Calculated properties

Ni2STe in P-4m2 was studied in DFT-r2SCAN, where its average volume per atom equals 19 A^3/atom.